Simulation summary

CaFe2Si2 (Fmmm) by r2SCAN => V/N 16 Å3/atom
TiNb₅W₂Al₄ (I4mm), shear strain of +1.2% between the [110] and [001] directions by r2SCAN => lowest ω_opt(Γ) (< 0 if imaginary) 44.63 cm-1
corundum V₂O₃, under biaxial strain of +2% in the (112̄0) plane, other dimensions fixed by HSE06 (remark: doubtful: it relaxed to a cell whose proportions differ from the given one's by over 8%) => highest spin moment of any atom 1.686 μB, strain energy 12.57 meV atom⁻¹, mean in-plane stress σ_∥ (positive = tensile) 9.527 GPa; vs measured: unstrained V2O3 (R-3c): ordered moment = 1.2 μB (for V)
Hg2SSe (Pmn21) by Stillinger-Weber (force field) => lowest ω_opt(Γ) (< 0 if imaginary) 48.69 cm-1
GeO (Imm2), external pressure of 1 GPa by LDA => V/N 17 Å3/atom
Sr2YSbO6 (C2/m) by PBEsol => bulk modulus B 143 GPa
Li₅PTe (P4/mmm) by SCAN => computed min. direct gap 2.099 eV
SnGe₆Si (P3m1) by PBEsol => lowest ω_opt(Γ) (< 0 if imaginary) 41.05 cm-1
BaCoAsO₆ (P312) by PBEsol => lowest ω_opt(Γ) (< 0 if imaginary) 92.26 cm-1
BiP₅ (Cm) by HSE06+D3(BJ) => computed min. direct gap 0.876 eV
Mn5Rh (P-62m) by r2SCAN => DOS within ~0.2 eV of E_F 1.198 states/eV per atom
Zn₂SiGeSe₆ (R3), ε_[0001] = -1.5%, uniaxial by HSE06+D3(BJ) => lowest ω_opt(Γ) (< 0 if imaginary) 38.44 cm-1
Mg₃BN₃ (P4/mmm) by HSE06 (remark: doubtful) => harmonic mean of the directional hole effective masses 0.827 m₀
Hf₂TaNbGe₂ (Immm) by r2SCAN+SOC => DOS within ~0.4 eV of E_F 0.451 states/eV per atom
InB₃N₃As (P3m1) by r2SCAN (remark: without LO-TO splitting) => highest optical phonon frequency at Γ 1467 cm-1
L12 NbIr₃ by PET-MAD-S 1.6 (machine-learned potential) (remark: without LO-TO splitting) => highest optical phonon frequency at Γ 174 cm-1